First-principles data

According to B2GP-PLYP-D3(BJ)//ωB97X-D3(BJ), the gas-phase dissociative ionization e⁻ + GeMe2(OMe) → GeMe(OMe) + CH3⁺ + 2 e⁻ (remark: not checked against measurements) has a thermochemical reaction threshold ΔE(0 K) of 11.27 eV.

According to HSE06 ΔSCF on r²SCAN+rVV10 geometries, an F atom (bonded to Si of the surface) of reacted NF3 (split into F2N (on Ge) and F (on Si)) on Si0.5Ge0.5(100)-(2×1), with one H on each dimer atom (coverage 0.82 per nm²) (remark: not checked against measurements; one random arrangement of the alloy; other products may be lower) has a F 1s binding energy shift relative to F bonded to N in gas-phase NF₃ of -4.67 eV.

At the r²SCAN+rVV10//rev-vdW-DF2 level, MoI₄ on (110)-oriented tetragonal MoSi₂ with a mixed Mo/Si terminating layer (remark: the same calculation in rev-vdW-DF2 missed its lab check on binding energies) shows a harmonic free energy of adsorption at 10 Pa and 200 °C of -4.58 eV, a harmonic free energy of adsorption at 10 Pa and 300 °C of -4.28 eV and a harmonic free energy of adsorption at 10 Pa and 400 °C of -3.97 eV.

According to r²SCAN-D4//ωB97X-D3(BJ), the gas-phase dissociation SiCpF → SiCp + F (remark: not checked against measurements) has a bond dissociation energy at 0 K of 6.19 eV.

At the r²SCAN + spin-orbit coupling + Boltzmann transport with a constant mean free path level, D022 TaNi3 [I4/mmm] (r2SCAN structure) (remark: the same calculation in r2SCAN missed its lab check) shows an apparent charge-carrier density from the modulus of the mean Hall constant at 295 K of 6.17 ×10²² cm⁻³ and a μ_H/λ at 295 K (mean free path λ in nm) of 0.756 cm2/V·s.

According to TASK on r²SCAN geometries, hexagonal ZnO (P63mc) with La substituting for 6.25% of the Zn atoms (2.6×10²¹ cm⁻³) (periodic charge-neutral doping, pristine r2SCAN lattice constants, SOC not included) (remark: not checked against measurements) has a computed bandgap of the undoped material of 2.068 eV.

According to LAK on r²SCAN geometries, a Zn atom (bonded to 4 O; 2.63 Å from the defect) at an O vacancy holding two H (charge 0; as two H on metals; the missing O was bonded to 3 In and 1 Zn; nearest metals In at 1.9 Å, In at 2.5 Å, In at 2.5 Å, Zn at 2.6 Å and In at 3.6 Å) in amorphous In-Ga-Zn oxide (In:Ga:Zn = 5:1:3) (remark: such values missed their lab check; a learned potential made the glass) has a QCC C_Q for Zn-67 of 30.7 MHz.

At the r²SCAN-D4//rev-vdW-DF2 level, solid GeBr4 (molecular crystal, space group P21/c, 4 formula units per primitive cell) (remark: the same calculation in rev-vdW-DF2 missed its lab check on differences between like compounds; melting and decomposition are ignored) shows a decadic logarithm of the saturation pressure p_sat in Pa at -50 °C of 1.8, a decadic logarithm of the saturation pressure p_sat in Pa at 0 °C of 3.9, a decadic logarithm of the saturation pressure p_sat in Pa at 25 °C of 4.7, a decadic logarithm of the saturation pressure p_sat in Pa at 50 °C of 5.3 and a T_sub(P_vap = 1 Torr) of 230 K.

At the r²SCAN-D4//ωB97X-D3(BJ) level, gaseous SiCl(OH)3 (name: chlorotrihydroxysilane) (remark: not checked against measurements) shows a vertical ionization energy of 11.06 eV and an adiabatic ionisation energy of 10.67 eV.

According to r²SCAN+rVV10, dicarbonyl(methylcyclopentadienyl)(nitrosyl)molybdenum adsorbed on hydroxylated m-ZrO₂(1̄11) surface (4.5 bridging OH/nm²) (cell footprint 1.33 nm²) (remark: not checked against measurements) has a molecular adsorption energy, E(surface + molecule) − E(surface) − E(molecule) of -1.08 eV.

At the PBEsol level, AlN with dual cation substitution by Mg (16.7%) and V (8.33%) in the layered-hexagonal (h-BN-type) phase, layers held planar (zero stress, one Al₃₆Mg₈V₄N₄₈ special quasirandom structure (SQS)) (remark: not checked against measurements) shows an a-axis length of 3.349 Å and a cell length c of 4.160 Å.

According to HISS, a Si vacancy near the SiO₂/Si₀.₇₅Ge₀.₂₅(001) interface (Si₀.₇₅Ge₀.₂₅ strained to Si) (3.3 Å into the Si0.75Ge0.25 from interface 2, at a site bonded to 1 Ge + 3 Si, Fermi level at the VBM of Si0.75Ge0.25, against Si) (remark: one site in one model; a nearby site is lower; a lower state of another sort isn't counted; not checked against measurements) has a defect formation energy in charge state 0 of 3.68 eV.

According to r²SCAN-D4/SMD//B3LYP-D4, the aqueous oxidation of the Ge-Ge bond of GeH2F-GeH3 (a cluster model of germanium) by H2O2 (3 further explicit waters, etchant at 1 mol/L, multistep oxidation) (remark: this method missed its lab check; ωB97M-V's barriers for Ge and SiGe are far above those from measured etch rates) has a Gibbs energy of activation at 25 °C taken as the largest increase from the reactants or any preceding minimum of 81.8 kJ/mol and a log₁₀(k_TST/s⁻¹) per bond (25 °C, [etchant] = 1 M) of -1.5.

According to r2SCAN, N on O's site in amorphous In-Ga-Zn oxide (In:Ga:Zn = 2:3:1) (at an O site originally bonded to Ga at 1.86 Å, Ga at 2.06 Å, In at 2.20 Å, In at 2.23 Å) (remark: a learned potential made the glass; not checked against measurements, and a related check on crystals missed; one site in one model) has an O-vacancy filling reaction energy vs. ½N₂ (q_empty = 0, q_filled = -1, E_F at CBM, favorable below zero) of -0.78 eV and an O-vacancy filling reaction energy vs. ½N₂ (q_empty = +2, q_filled = -1, E_F at CBM, favorable below zero) of -0.60 eV.

At the PBEsol ΔSCF on r²SCAN geometries level, Si on Ga's site next to a vacancy of Ga in InGaZnO4 [P2/m] (Ga and Zn ordered in rows, charge -2, atom: O with 1 Si at 1.60 Å and 2 Zn at 1.95 to 2.15 Å, 1.6 Å from the defect) (remark: such values missed their lab check) shows an O 1s binding energy shift with respect to the corresponding site in the pristine bulk of -0.74 eV and a ΔE_B(O 1s) relative to the perfect-crystal O site average of -0.48 eV.

According to PBEsol, lanthanum-doped tetragonal Hf₀.₇₅Zr₀.₂₅O₂ (space group P42/nmc) with La on 6.25% of its cation sites and compensating vacancies on 1.56% of its O sites (zero stress, one Hf₂₃Zr₇La₂O₆₃ special quasirandom structure (SQS)) (remark: not checked against measurements; the tetragonal cell is distorted, and is tetragonal only on average; the cell is held, and may deform if free) has an average high-frequency dielectric constant ε_∞ of 5.22.

At the ωB97M-V/SMD//B3LYP-D4 with no outer waters level, [Bi(H₂O)₈]³⁺ dissolved in water (eight-coordinate square antiprism, spin singlet) shows a smallest Wiberg bond order among the Bi–OH2 bonds of 0.23 and a largest Bi–O(water) Wiberg bond index of 0.24.

According to B2GP-PLYP-D3(BJ)//ωB97X-D3(BJ), gaseous WOCl4(NHMe2) (name: tetrachloro(dimethylamine)oxotungsten) (remark: not checked against measurements) has a vertical ionization energy of 10.60 eV, an adiabatic ionization energy (cation is a weakly bound complex of fragments) of 8.84 eV, a vertical electron affinity (VEA) of 2.86 eV, an EA_ad of 3.15 eV and a vertical detachment energy of the anion of 3.31 eV.

According to HSE06, O-site F in amorphous In-Ga mixed oxide ([In]:[Ga] = 1:2) (at the position of a host O atom formerly bound to Ga (1.87 Å), Ga (1.88 Å) and Ga (2.04 Å)) (remark: a learned potential made the glass; not checked against measurements; one site in one model) has a charge-state transition level (+1/-1) under the CBM of -0.65 eV.

According to LDA, polar orthorhombic (Pca21) Hf₀.₅Zr₀.₅O₂ with Sn on 6.25% of the cation sites ((001) film, equibiaxial strain -2%, one SQS realization, cell contents Hf₁₅Zr₁₅Sn₂O₆₄) (remark: not checked against measurements) has a one third of the trace of the static dielectric tensor at fixed strain of 21.1, a static relative permittivity ε_r along the film normal at constant strain of 22.4, an average high-frequency dielectric constant ε_∞ of 5.33, a low-frequency dielectric constant along [100], the long axis, at constant strain of 18.6, a clamped static relative permittivity along b of 22.4 and a static dielectric constant parallel to the polarization axis c at constant strain of 22.4.

According to r²SCAN + T-matrix, a W atom occupying a C lattice site (W(C)) in 3C-SiC (+4 charge state, W relaxes to an interstitial-like position next to the vacated site) (remark: not checked against measurements; the defect's scattering is probably a little low; a weak resonance can come from the cell's size) has a ν_res for phonon scattering of 2.8 THz.

At the r2SCAN level, an O atom (bonded to 1 In and 3 Zn; 2.93 Å from the defect) at an O vacancy holding one H (charge -1; as H on metal; the missing O was bonded to 1 In and 3 Zn; nearest metals Zn at 1.5 Å, Zn at 1.8 Å, In at 2.0 Å, Zn at 2.5 Å and Zn at 3.1 Å) in a-InZnO (In:Zn = 1:3) (remark: such values missed their lab check; a learned potential made the glass; it may ionize in a larger cell; metals trap two of the electrons, and in HSE06 such forms are almost never as stable as charge +1) shows a NQCC C_Q for ¹⁷O of -1.24 MHz and a quadrupolar asymmetry of 0.79.

At the TASK on r²SCAN geometries level, SnO2 (P42/mnm) with Ge on 6.25% of the Sn sites (1.7×10²¹ cm⁻³) (periodic array of neutral dopants, at the undoped r2SCAN lattice, no spin-orbit coupling) (remark: not checked against measurements) shows a root-mean-square matrix element for electron scattering by dopants, multiplied by the cell volume, at wavevector transfer 0.82 Å⁻¹ and 1.90 eV from the band edge of 5 eV Å³.

According to ωB97X-D3(BJ), gaseous Ga(C2H5)3 has a permanent dipole moment of 0.00 D.